S at the coincidence interface of Cu(111) with Ta-terminated rock-salt TaN(111), one solute atom per 0.72 nm², matched at 13:9 surface cells, rotated by 13.9°, TaN strained by -2.3% and -2.3% | r²SCAN (remark: this method missed its lab check; an idealized interface, with no sites tried inside the TaN; the partner has distorted; the conductor would break within itself first) | Rice-Wang ΔW$_{sep}$ per solute, solute retained on the cleaved Cu surface (< 0 embrittling) -1.13 eV | change in ideal work of separation per area, solute remaining on the Cu surface -0.25 J/m²
one Rh atom on substrate-free monolayer 1H-MoS$_2$ with one vacant Mo site | HSE06+rVV10 on r2SCAN+rVV10 geometries (remark: the same calculation in r2SCAN+rVV10 missed its lab check) | adsorption energy at the most stable site, relative to the isolated atom (positive = bound) 9.39 eV | E$_{TS}$ − E$_{free}$ atom for penetration through the sheet -5.32 eV | energy of the most strongly bound site measured from the adatom state on the pristine sheet -6.75 eV | energy at the through-sheet saddle point with respect to an adatom on the defect-free sheet -2.68 eV
Cu2O(100) with 5.6 bridging OH per nm² (a model of copper's native oxide), carrying the product of O-H* + RuO4 → O-RuO3(OH)*, H2 adsorbed, surface cell area 1.43 nm², p = 10 Pa | transition-state theory on HSE06-D3(BJ)//r2SCAN+rVV10 (remark: not checked against measurements; the precursor's own reaction is doubtful) | lg θ$_{eq}$ for molecular adsorption at 250 °C, with no reactions considered -7.6
aqueous Si–N cleavage of the Si(NHSiH$_3$)$_2$(NH$_2$)-NH$_2$ cluster model of SiN_x with water as the reactant and H$_3$PO$_4$ as the promoter, explicit solvation by 3 further H2O, 1 mol dm⁻³ etchant, by an associative mechanism | r2SCAN-D4/SMD//B3LYP-D4 (remark: this method missed its lab check; ωB97M-V's Si-N barriers are far below those from measured etch rates) | largest free energy barrier at 25 °C measured from the reactants or any preceding on- or off-pathway minimum 67.5 kJ/mol | common logarithm of the transition-state theory (TST) rate per bond per second in 1 molar etchant at 25 °C 1.0
amorphous indium gallium zinc oxide with an atomic ratio of In:Ga:Zn = 2:2:1, Ga atom (bonded to 4 O at 1.82 to 1.89 Å) (the lower in coupling of 2 such), melt-quench model no. 7, without defects | LAK on r2SCAN geometries (remark: such values missed their lab check; a learned potential made the glass) | C_Q (e²qQ/h) of ⁷¹Ga -9.9 MHz
gaseous GeCl(NMe2)2, name: chlorobis(dimethylamido)germanium | ωB97M-V without VV10//ωB97X-D3(BJ) (remark: not checked against measurements) | mean electronic polarisability at zero frequency 18.3 Å^3
reaction Rh(CH2CHCHCH2)Cp(g) + 5/6 chd(g) → Rh(s) + 3/2 C6H6(g) + CpH(g) + 4/3 H2(g), chd: 1,3-cyclohexadiene | ωB97M(2) with measured sublimation enthalpies (remark: the same calculation in ωB97M-V missed its lab check) | reaction enthalpy ΔH at T = 298 K -0.58 eV
electron-impact polar dissociation of MoI gas to I⁻ + Mo⁺ | ωB97M-V//ωB97X-D3(BJ) (remark: not checked against measurements) | minimum energy thermochemically required for the reaction at 0 K 6.56 eV
reaction C2H4* → 2 CH2* on Si-terminated ZrSi2(021) (axes c < a < b) | rev-vdW-DF2 | stretched C–C distance of the dissociating bond in the transition state 2.06 Å | modulus of the imaginary harmonic frequency of the transition structure on a rigid slab 373 cm⁻¹ | net Bader charge of the adsorbate at the transition state -1.57 e | ΔZPE‡ (forward) -0.07 eV
amorphous indium gallium zinc oxide with an atomic ratio of In:Ga:Zn = 4:1:1, In atom (bonded to 5 O at 2.06 to 2.40 Å), melt-quench model no. 3, without defects | HSE06 on r2SCAN geometries (remark: such values missed their lab check, which had only other elements; a learned potential made the glass) | ¹¹⁵In NMR quadrupolar coupling parameter C_Q -289 MHz
4H-silicon carbide, silver interstitial (Ag$_{\mathrm{i}}$), total magnetic moment 1 μB for q = 0 and 0 μB for q = -1, metastable configuration at q = 0 | HISS (remark: one charge is never the lowest (negative U); from an extrapolated curve; such barriers missed their lab check, and real ones can be far lower) | classical hole trapping barrier from configuration-coordinate potential energy curves, defect charge -1 before capture 2.37 eV
Hf$_{0.5}$Zr$_{0.5}$O$_2$ (polar orthorhombic Pca2₁) doped with Sc on 6.25% of the cation sublattice and charge-balanced by vacancies on 1.56% of O sites, (001) film, -3% biaxial strain, Hf$_{15}$Zr$_{15}$Sc$_2$O$_{63}$ SQS cell, homogeneous polarization switching via Pbcm with O crossing the cation planes | r2SCAN+rVV10 (remark: this method missed its lab check; real films switch at far lower fields) | intrinsic coercive field from the maximum slope of the switching path, forward 19.3 MV/cm | ideal coercive field from the steepest point of the switching energy profile, backward 18.1 MV/cm
amorphous Ga$_2$O$_3$, Ga atom (with a share of the trapped electrons; neighbours O at 1.88, 1.94 and 1.95 Å; nearest metal Ga at 2.41 Å; 3.75 Å from the defect) at interstitial H (charge -1; as a hydroxyl; nearest metals Ga at 2.2 Å, Ga at 2.7 Å, Ga at 3.0 Å, Ga at 3.2 Å and Ga at 3.3 Å) | LAK ΔSCF on r2SCAN geometries (remark: not checked against measurements; a learned potential made the glass; metals trap two of the electrons, and in HSE06 such forms are almost never as stable as charge +1; includes a lasting rearrangement of the glass; without the cell's charged background, about 0.2 eV higher per unit of positive charge) | Ga 2p core-level binding energy shift relative to the Ga average in the defect-free film -0.80 eV
the reaction SiHCl* → SiCl* + H* on Si-terminated C49-TiSi2(021) (axes a < c < b) | harmonic transition-state theory on optB88-vdW//rev-vdW-DF2 (remark: the same calculation in rev-vdW-DF2 missed its lab check on barriers) | log10 of the forward rate constant in s⁻¹ at 200 °C 9.8 | log10 of the forward rate constant in s⁻¹ at 300 °C 10.4 | log10 of the forward rate constant in s⁻¹ at 400 °C 10.8 | log₁₀(k_−1/s⁻¹), reverse step, per site with θ = 1 for each reacting adsorbate, T = 300 °C 6.9
surface step H$_2$O* + I* → HI* + OH* on the Al/Ir-terminated (110) face of IrAl | harmonic transition-state theory on optB88-vdW//rev-vdW-DF2 (remark: the same calculation in rev-vdW-DF2 missed its lab check on barriers; the saddle is mainly another motion than the bond's breaking) | log10 of the forward rate constant in site⁻¹ s⁻¹ at 200 °C and unit coverages 0.4 | log10 of the forward rate constant in site⁻¹ s⁻¹ at 300 °C and unit coverages 2.5 | log10 of the forward rate constant in site⁻¹ s⁻¹ at 400 °C and unit coverages 4.0 | log₁₀(k_−1/s⁻¹), reverse step, per site with θ = 1 for each reacting adsorbate, T = 300 °C 11.8
bare Ru(0001) surface, reaction Ru(tmm)(CO)3 → C7H5O3Ru* + H* (by C-H scission; Ru(tmm)(CO)3 = tricarbonyl(trimethylenemethane)ruthenium) at a full inhibitor layer of methanethiol (bound by MeSH → CH3S* + ½ H2; 6.3 per nm²), surface cell area 1.57 nm², p = 10 Pa | transition-state theory on optB88-vdW//r2SCAN+rVV10 (remark: not checked against measurements; an unconfirmed saddle; assumes that the H is carried off; the inhibitors move aside, over an unknown barrier; with estimated vibrations) | log10(r$_{net}$ / s⁻¹) per site at 150 °C, competing reactions neglected -23.6 | log10(r$_{net}$ / s⁻¹) per site at 250 °C, competing reactions neglected -19.4 | log10(r$_{net}$ / s⁻¹) per site at 350 °C, competing reactions neglected -16.4
titanium digermanide (TiGe$_2$) (No. 70), [010](001) slip, 2.19 Å gap between the atomic planes sheared past each other, unit cell with b < a < c | RPBE on r2SCAN geometries (remark: not checked against measurements) | unstable SFE with out-of-plane relaxation only 1342 mJ/m²
Sr/Ta co-substituted Pca2₁ ZrO$_2$ (Sr on 3.12% of cation sites, Ta on 6.25% of cation sites), fully relaxed Zr$_{29}$Ta$_2$SrO$_{64}$ supercell, one special quasi-random structure | r2SCAN+rVV10 | density 6.282 g cm⁻³ | effective polar phonon wavenumber 301 cm⁻¹
single gas-phase pair of neutral Tc and La atoms, pair energy minus the sum of the isolated-atom energies, lowest state found | scalar-relativistic MP2 (remark: not checked against measurements; far from CCSD(T), as second order isn't enough) | energy relative to the separated atoms at R = 1.5 Å 16.34 eV | energy relative to the separated atoms at R = 1.6 Å 6.454 eV | energy relative to the separated atoms at R = 1.8 Å -3.464 eV | energy relative to the separated atoms at R = 2 Å -4.922 eV
gaseous SiF2Br2, name: dibromodifluorosilane | ωB97M-V//ωB97X-D3(BJ) | ionisation energy (vertical) 11.35 eV | adiabatic ionization potential 10.93 eV
Ru$_3$ScC (No. 221) | HSE (remark: not checked against measurements) | spin-summed Fermi surface area 20.0 Å⁻² | mean Fermi velocity v$_F$ 6.59 ×10⁵ m/s | electronic density of states at the Fermi energy, N(E$_F$) 0.266 states/(eV atom)
the reaction 3 RhCl(PF3)2(g) + 11/2 SiH4(g) → Rh3Si4(s) + 6 PF3(g) + 3/2 SiCl2(g) + 11 H2(g) | RPBE//rev-vdW-DF2 (remark: this method missed its lab check, putting depositions too far uphill) | electronic reaction energy ΔE$_r$ -4.69 eV | free energy change of the reaction at 200 °C, 1 bar of each gas -11.18 eV | free energy change of the reaction at 300 °C, 1 bar of each gas -12.37 eV | free energy change of the reaction at 400 °C, 1 bar of each gas -13.58 eV
H_i point defect near the interface of a-HfO$_2$ on a-InGaZnO$_4$, d = 0.3 Å into a-HfO$_2$ from interface 1, configuration 1 O at q = +1 and 1 In + 1 Zn at q = -1, E$_F$ − E$_V$(a-InGaZnO$_4$) = 0, H$_2$-molecule chemical potential | HISS (remark: one site in one model; not checked against measurements) | defect formation energy in charge state +1 -3.93 eV | defect formation energy in charge state 0 2.90 eV
molybdenum disilicide (MoSi$_2$) (No. 139), freestanding 1.13 nm thick membrane with (110) surface orientation, made, thickness: 5 atomic layers, adsorbate: H (ordered, top side only), coverage: 5.6 atoms/nm² | RPBE on rescaled r2SCAN geometries (remark: this method missed its lab check on elements' work functions) | average work function of the top and bottom surfaces 4.62 eV
α-alumina, substitutional hydrogen on the oxygen site (H$_{\mathrm{O}}$), q = +1, w/o free-carrier scattering, directional avg. | r2SCAN + T-matrix and Boltzmann transport (remark: this method missed its lab check on dopants that give free carriers; the defect's scattering is probably a little low) | defect concentration for a 10% reduction in lattice thermal conductivity at room temperature 1.1e+20 cm⁻³
amorphous indium gallium zinc oxide with an atomic ratio of In:Ga:Zn = 5:1:6, O atom (bonded to 1 In, 1 Ga and 2 Zn; 3.50 Å from the defect) at an O vacancy (charge +2; the missing O was bonded to 2 In and 2 Zn; nearest metals In at 2.2 Å, Zn at 2.2 Å, Zn at 2.2 Å, In at 2.3 Å and Zn at 3.6 Å) | r²SCAN (remark: not checked against measurements; a learned potential made the glass; includes a lasting rearrangement of the glass; without the cell's charged background, about 0.2 eV higher per unit of positive charge; with the core hole its sign may differ) | initial-state O 1s core-level binding energy shift relative to the O average in the defect-free film 0.41 eV | change in the atom's initial-state O 1s binding energy on introducing the defect -0.13 eV
diamond cubic silicon (No. 227), magnesium at a substitutional site (Mg$_{\mathrm{Si}}$), +1 charge state, S = 3/2, nearly tetrahedral (Td) symmetry | DD-PBE0 on HSE06 geometries | sum of Mg atomic spin populations 0.30 electrons | sum of Si atomic spin populations 2.70 electrons
baddeleyite (zirconia), substitutional silicon on the zirconium site (Si$_{\mathrm{Zr}}$), total magnetic moment 1 μB for q = +1 and 0 μB for q = 0, metastable configuration at q = +1 | r²SCAN | mass-weighted atomic displacement between the relaxed +1 and 0 charge states 2.36 amu^½ Å | maximum ionic displacement between the +1 and 0 charge states 0.16 Å
OH-terminated amorphous TiO$_2$ (4.1 OH nm⁻²), full inhibitor layer of acetic acid (bound by AcOH + OH* → C2H3O2* + H2O), A = 1.46 nm², θ = 4.1 molecules nm⁻² | ωB97M-V//r2SCAN+rVV10 (remark: r2SCAN+rVV10 missed its lab check on layers' densities and losses; one patch of a glass that a learned potential made) | layer-averaged reaction energy per molecule -0.26 eV | reaction energy for returning the most weakly bound molecule to the layer -0.22 eV
bcc Mo(110) / 15 atomic planes of O-terminated monoclinic MoO2(010) / bcc Mo(110) junction, layers named in order from the bottom, domain matching 12:3:12 in surface cells, strain within 2.8%, close-packed rows offset in azimuth by 12° then 12° relative to the preceding layer | r2SCAN + Landauer transport (remark: this method missed its lab check on sharp joins of pure metals; an idealized interface; a layer is distorted or partly rebuilt) | Sharvin-corrected specific resistance 5.78 fΩ m² | mean electron reflection probability 87.1 % | specific Landauer conductance (per unit area) 0.1506 ×10¹⁵ S/m²
wurtzite GaN with B on 16.7% of the cation sites, (0001) film at -1% biaxial strain, one quasi-random Ga40B8N48 cell, uniform polarization reversal through the layered hexagonal structure | r²SCAN (remark: not checked against measurements) | activation barrier for ferroelectric switching 414.4 meV per formula unit | E$_{reversed}$ − E$_{initial}$ (dopants fixed in place) 5.2 meV per formula unit
indium gallium zinc oxide (ZnInGaO$_4$) (No. 160), iron interstitial (Fe$_{\mathrm{i}}$) | DD-RSH-CAM (remark: a lower state may be missing; the guest may have taken a host atom's site; less sure for a partly filled d or f shell; the host's gap may be too wide; this method missed its lab check) | (3+/2+) CTL above the VBM 3.41 eV | (3+/2+) CTL below the CBM 1.05 eV